Simulation summary

When H2O adsorbed on a full inhibitor layer of acetylacetone (enol) (bound by Hacac + OH* → C5H7O2* + H2O; 3.1 per nm²) on amorphous Ta2O5 with 4.7 OH per nm² (1.27 nm² cell) is calculated with transition-state theory on ωB97M-V//r²SCAN+rVV10 (remark: r2SCAN+rVV10 missed its lab check on layers' densities and losses; one patch of a glass that a learned potential made; the slab has a lower form), the Arrhenius desorption activation energy of the intact molecule at 250 °C is 0.41 eV, the log10 k_des (k_des in s⁻¹) for desorption of the intact molecule at 150 °C is 10.4, the log10 k_des (k_des in s⁻¹) for desorption of the intact molecule at 250 °C is 11.4, the log10 k_des (k_des in s⁻¹) for desorption of the intact molecule at 350 °C is 12.0 and the log10 k_des (k_des in s⁻¹) for desorption of the intact molecule at 450 °C is 12.5.

When the fourth transition state in the aqueous cleavage of the Si-N bond of Si(NH2)2F-NHSiH3 (a cluster model of silicon nitride) by water (6 further explicit waters, in pure water, associative path; at this point: H transfer) is calculated with ωB97M-V/SMD//B3LYP-D4, the Si-N WBO (bond to leaving group) is 0.56, the q_IAO(central Si) is 1.82 e and the q_IAO(leaving N) is -1.04 e.

We ran HISS + one-dimensional multiphonon theory with HSE06 coupling on a vacancy of C next to a vacancy of C in 4H-SiC [P63mc] (on the quasi-cubic site of C and the quasi-cubic site of C, net spin 1 μB at charge +1 and 0 μB at charge 0) (remark: from an extrapolated curve; other routes probably dominate; such values missed their lab check badly, and real capture can be far faster) and found that its direct multiphonon electron capture cross-section at 300 K, charge state +1 is 9.5e-20 cm² and its hole capture cross-section σ_p at 300 K via direct multiphonon emission, defect charge q = 0 before capture is 5.4e-23 cm².

When a Hf-on-Si substitution (Hf_Si) in beta-Si3N4 (neutral defect, directionally averaged) is calculated with r²SCAN + T-matrix and Boltzmann transport (remark: this method missed its lab check; this method makes the pure crystal's conductivity far too high), the lattice thermal conductivity at 300 K for a defect concentration of 1 × 10¹⁷ cm⁻³ is 203 W m⁻¹ K⁻¹, the lattice thermal conductivity κ_L (300 K, 1e18 defects/cm³) is 189 W m⁻¹ K⁻¹, the phononic thermal conductivity at 300 K with 1 × 10¹⁹ defects per cubic centimetre is 135 W m⁻¹ K⁻¹ and the phonon thermal conductivity at 300 K and a defect density of 1 × 10²⁰ cm⁻³ is 56.2 W m⁻¹ K⁻¹.